Computed values

* the gas-phase dissociative electron attachment e⁻ + MeN=CH2 → CH2NCH2 + H⁻, parent molecule: N-methylmethanimine: ωB97M-V//ωB97X-D3(BJ) (remark: not checked against measurements) minimum energy thermochemically required for the reaction at 0 K 2.95 eV
* gas-phase SH⁺ formation via e⁻ + Zr(SH)3 → Zr(SH)2 + SH⁺ + 2e⁻: CCSD(T)//ωB97X-D3(BJ) (remark: not checked against measurements; a ground state's spin is unsure) minimum energy thermochemically required for the reaction at 0 K 14.40 eV